First-principles data

orthorhombic InTiMo₂O₆ in Amm2 / r2SCAN0 / E_form: -2.06 eV per atom
monoclinic CuCrTi₂S₆ in Cm / r2SCAN / D_calc: 3.60 g/cm3 / energy above the convex hull of competing phases: 52 meV atom⁻¹ / cohesion energy: 4.65 eV per atom
rhombohedral RbCu₂Ga₃O₆ in R-3m / r2SCAN / D_calc: 6.16 g/cm3 / energy above the convex hull of competing phases: 92 meV atom⁻¹ / cohesion energy: 4.43 eV per atom
monoclinic KTaW₅S₁₂ in Pm / derived from HSE06, and from the study of doping limits (r2SCAN+rVV10, against HSE06's band edges) / width of the Fermi-level window between the doping limits: 0.39 eV
orthorhombic ReNiSiP in Pmn2₁ / r2SCAN / total magnetic moment per atom: 0.00 μB/atom
monoclinic Sr₂Al₂S₅ in C2/c, (1 0 0) face / r2SCAN / IP: 6.14 eV
orthorhombic YAu₂Ga in Cmcm / revTPSS / total magnetic moment per atom: 0.00 μB/atom
In2(CN2)3 in R-3c / HSE06 / computed direct gap Eg^dir: 3.38 eV / computed band-gap energy (incl. SOC): 3.38 eV / D_calc: 3.73 g/cm3 / energy above the convex hull of competing phases: 77 meV atom⁻¹
triclinic BiTa₆O₁₀(AsO₄)₅ in P1, (0 0 1) face / HSE06, as a correction to r2SCAN+rVV10 (remark: a learned potential puts a cut that couldn't be used 0.07 J/m² lower) / ionization energy I from DFT-HSE06: 10.64 eV / depth of the HSE06 conduction band edge below the vacuum level at the most stable surface: 7.53 eV
farringtonite (magnesium phosphate) / r2SCAN / D_calc: 2.76 g/cm3 / energy above the convex hull of competing phases: -52 meV atom⁻¹ / cohesion energy: 5.52 eV per atom [experimental value: density 2.74 g/cm³ (farringtonite, measured specific gravity)]
LuPtSn in F-43m, (111) surface / RPBE (remark: on the Lu side of (111), nearest to Lu and Pt) / DFT-RPBE energy of side-by-side CH₄ dissociation products: 0.03 eV
orthorhombic OsB2 in Pmmn / r2SCAN+rVV10 / D_calc: 12.88 g/cm3 / energy above the convex hull of competing phases: -2 meV atom⁻¹ / cohesion energy: 7.29 eV per atom / D(EF): 0.18 per eV per atom [experimental value: density 12.83 g/cm³ (orthorhombic, theoretical density from lattice)]
tetragonal copper aluminate (CuAl₂O₄) in I4₁/amd / r2SCAN+U / bulk modulus B0: 206 GPa
triclinic Mg₁₃ZnGe₁₄Sb₂₇P in P1 / HSEsol / computed band-gap energy: 0.69 eV
tetragonal CaCdZn₂F₈ in I-4 / r2SCAN / total magnetic moment per atom: 0.00 μB/atom
rhombohedral Ba₃Ta₂O₈ in R-3m / HSE06 / computed direct gap Eg^dir: 6.11 eV
triclinic Cu₃Ga₃Si₅P₈S₄ in P1 / HSE06 / computed band-gap energy: 2.09 eV
tetragonal Li₉Ag₃As₄ in I-42m / r2SCAN+rVV10 / mean atomic volume: 15.0 Å³/atom
cubic MnSc₂O₄ in Fd-3m, (1 0 0) face, alt. termination / r2SCAN+U / surface energy σ: 1.30 J/m²
cubic LaPaO₄ in Fd-3m / r2SCAN / total magnetic moment per atom: 0.00 μB/atom
Na2Li2ZnTeO6 in Fddd / HSE06 / computed direct gap Eg^dir: 3.97 eV / D_calc: 4.37 g/cm3 / energy above the convex hull of competing phases: 38 meV atom⁻¹
Sc3Hf3Hg2PbB8N in P3m1 / r2SCAN / E_form: -0.92 eV per atom
poitevinite (CuSO₄·H₂O) / r2SCAN / D_calc: 3.33 g/cm3 / energy above the convex hull of competing phases: -15 meV atom⁻¹ / cohesion energy: 4.05 eV per atom
trigonal Bi₃SeBr₇ in P3m1, Pb_Bi center / the study of a defect (r2SCAN+rVV10, along one configuration coordinate) / room-temperature linewidth of the acceptor emission band: 0.42 eV / Huang–Rhys parameter S of the defect center: 33.4